First-principles data

tetragonal IrFeRbAs2 (I-4m2, #119); PBEsol (remark: doubtful); energy of mixing from RbIr2As2 and RbFe2As2 in the I4/mmm structure: 0.018 meV/atom